Simulation summary

| formula | case | method | remark | log10 of the uptake rate on TiN(100) over that on SiO2 (150 °C) | log10 of the uptake rate on TiN(100) over that on SiO2 (250 °C) | log10 of the uptake rate on TiN(100) over that on SiO2 (350 °C) |
|---|---|---|---|---|---|---|
| bare TiN(100) versus amorphous SiO₂ with 4.1 OH per nm² | initial uptake of bis(tert-butylimido)bis(dimethylamido)molybdenum after the inhibitor butanal (100 Pa; a full layer wherever it stays), precursor at 10 Pa | transition-state theory on optB88-vdW//r2SCAN+rVV10 (no better than guessing on published processes) | r2SCAN+rVV10 missed its lab check on sticking probabilities; first steps on ideal surfaces, not a film's selectivity; one patch of a glass that a learned potential made; the slab has a lower form; this approach missed its lab check on selectivity; uptake on SiO2 may be too high; uptake on TiN(100) is rough | -54.9 | -46.5 | -40.8 |